Computed values

Calculations on Ga₃BN₂P₂ (#156) with LAK yield a cell volume per atom of 14 Å3/atom.
With PET-OMat-S+D3(BJ) (machine-learned potential), we obtain for C₁₈H₁₀F₃NO₆S₄ (#2) (at 2 GPa) (remark: without LO-TO splitting) a top zone-centre optical mode of 3164 cm^-1.
With r²SCAN, we obtain for Pb₄SnSe₅ (#166) an a-axis lattice constant of 4.347 Å, a lattice constant c of 53.27 Å, a D_calc of 7.671 g/cm3 and an average nearest-neighbor distance of 3.067 Å.
Calculations on YRuZn4 (F-43m) with r²SCAN yield an a-axis lattice constant of 7.177 Å, a D_calc of 8.112 g/cm3 and an average nearest-neighbor distance of 2.661 Å.
Calculations on InGaAl₈As₄P₆ (#6) (-0.75% biaxial strain in the (001) plane) with HSE06 yield a maximum first-shell bond length around aluminum of 2.463 Å and an εzz (z normal to the (001) plane) of 0.314 %.
With r²SCAN, we obtain for SrPb₂SnTe₄ (#123) (+1.5% shear strain between [110] and [001]) a calculated direct band gap of 1.056 eV.
With HSE06, we obtain for NaCdF₃ (#161) an E_form of -2.5 eV atom⁻¹.
With HSE12s, we obtain for strontium zirconium selenide (SrZrSe₃) (#62) (+1% uniaxial strain along [001]) a calculated direct band gap of 0.856 eV.